DFT results

## 3C-SiC [F-43m], Bi on C's site, charge +1, no free-carrier scattering
HSE06 (partly with r²SCAN force constants) + T-matrix and Boltzmann transport results
remark: the same calculation in r2SCAN missed its lab check on dopants that give free carriers; the defect's scattering is probably a little low; rough, as it's largely extrapolated to long waves
phonon heat conductivity for 1 × 10²¹ defects per cubic centimeter at room temperature: 38.2 W m-1 K-1